[PBEsol] W3MoO12 (space group Pmm2), -1.6% biaxial strain in the (001) plane: volume = 13.7 Å3/atom